First-principles data

[RPBE on rescaled r2SCAN geometries] ruthenium (P63/mmc), freestanding 1.41 nm (10-10) film, atomic layers: 12, termination: Ru (both surfaces), as-cut outer layer spacing: 0.78 Å (remark: functionals differ widely on its moments): largest atomic magnetic moment = 0.30 μB, lowest atomic magnetic moment (negative if opposed to the largest) = 0.00 μB, net sum of the atomic magnetic moments (per 12-atom cell) = 0.88 μB
[LAK on r2SCAN geometries] amorphous InGaZnO4 generated with a cooling rate of 3 K/ps, O atom (bonded to 1 In, 1 Ga and 1 Zn; to 1 In, 2 Ga and 1 Zn without the defect; 1.85 Å from the defect) at interstitial H (charge +1; as a hydroxyl; nearest metals Ga at 2.3 Å, Ga at 2.7 Å, In at 2.8 Å, Zn at 2.9 Å and In at 3.0 Å) (remark: such values missed their lab check; a learned potential made the glass; includes a lasting rearrangement of the glass): quadrupole coupling C_Q of ¹⁷O = -2.82 MHz
[HSE06-D3(BJ)//r2SCAN+rVV10] OH- and NH-terminated β-Si3N4(0001) (6.0 OH/nm², 6.0 NH/nm²), reaction OH* + AcOH → OAc* + H2O (AcOH = acetic acid), 1.50 nm² of surface per supercell (remark: r2SCAN+rVV10 missed its lab check on barriers; the slab has a lower form): activation barrier (from the adsorbed state) = 1.85 eV, transition-state energy (relative to the separated reactants) = 1.07 eV
[r2SCAN+rVV10] hydroxylated α-cristobalite SiO2(101) with 4.9 single silanols per nm², reaction Mg-O-H* + Hf(NMe2)4 → Mg-O-Hf(NMe2)3* + HNMe2 (next cycle's ligand exchange; following O-H* + MgCp2 → O-Mg(C5H5)* + CpH and then O-Mg(C5H5)* + H2O → O-Mg(OH)* + CpH; the grafted Mg is bonded to two O and one OH of the surface), slab model with a 1.63 nm² lateral cell (remark: the reference surface relaxed to a lower form): Bader charge of the reacting O atom at the transition state = -1.42 e, Bader charge of the reacting H atom at the transition state = 0.57 e, Bader charge of the reacting Hf atom at the transition state = 2.48 e, Bader charge of the reacting N atom at the transition state = -1.25 e
[r2SCAN+rVV10] Ruddlesden-Popper phase Ba4Hf3O10, unstressed I4/mmm phase, ideal Ruddlesden-Popper setting with a ≤ b (remark: not checked against measurements): mean bond angle at the anions that join octahedra = 179.3 degrees
[ωB97M-V without VV10//ωB97X-D3(BJ)] gaseous pyrimidine: dipole moment = 2.35 D, mean static electronic polarizability = 8.59 Å³
[RPBE on rescaled PBEsol geometries] tungsten (Im-3m), (5 4 -1)-oriented surface, non-reconstructed, misoriented from the (110) plane (remark: not checked against measurements): work function = 4.47 eV
[scalar-relativistic PBE0] two-atom system of uncharged Ge and Hf in free space, lowest potential curve found, separated-atom asymptote set to zero (remark: not checked against measurements): interaction energy (0.35 Å apart) = 8028.5 eV, interaction energy (0.4 Å apart) = 5417.6 eV, interaction energy (0.45 Å apart) = 3792.3 eV, interaction energy (0.5 Å apart) = 2725.4 eV, interaction energy (0.6 Å apart) = 1454.8 eV, interaction energy (0.7 Å apart) = 795.8 eV
[B2GP-PLYP-D3(BJ)//ωB97X-D3(BJ)] gas-phase DEA reaction AsOCl3 + e⁻ → AsCl3 + O⁻ (remark: not checked against measurements): thermochemical threshold energy at 0 K = 1.60 eV
[RPBE] H at the Σ3 (110) twist grain boundary in bcc Mo, one solute atom per 0.84 nm² (remark: only its sign in r2SCAN was checked against measurements): Rice-Wang change in the work of separation per solute atom (negative if embrittling) (solute left where the cleavage finds it) = -0.79 eV
[PW6B95-D3(BJ)//ωB97X-D3(BJ)] vapor-phase ligand metathesis of VOCl3 with Zn(C2H5)2 giving VO(C2H5)Cl2 and Zn(C2H5)Cl (remark: not checked against measurements): activation enthalpy at 298 K (from separated reactants, singlet path) = 4.1 kJ/mol
[CCSD(T)//PBE0-D3(BJ)] gas-phase reaction Mo(O)H4 → Mo(O)H3 + H (remark: not checked against measurements; a structure keeps a stray imaginary mode): bond dissociation enthalpy at 298 K = 263.2 kJ/mol